Simulation summary

At the rev-vdW-DF2 level, Ca$_3$Tl$_3$SeS$_2$Cl$_3$ [Cm, #8] (remark: doubtful: it includes the strain energy of another functional's geometry) shows a formation energy of -1.69 eV/atom.
According to rVV10, Sn$_3$SeS$_5$ [R3, #146] has a formation energy of -0.46 eV/atom.